Calculated properties

gaseous AsCl2(NEt2)⁻, doublet, anion of: dichloro(diethylamino)arsine by ωB97X-D3(BJ) => r(As-Cl) (center to ligand) 2.522 angstrom, arsenic–nitrogen distance 1.814 angstrom, θ(Cl–As–Cl) 176 °, bond angle ∠(Cl–As–N) 92 °
gaseous AsCl2(SMe), name: dichloro(methanethiolato)arsine by ωB97X-D3(BJ) => r(As-Cl) (center to ligand) 2.176 angstrom, arsenic–sulfur distance 2.191 angstrom, θ(Cl–As–Cl) 97 °, smallest chlorine–arsenic–sulfur angle 100 °, maximum Cl-As-S angle 101 °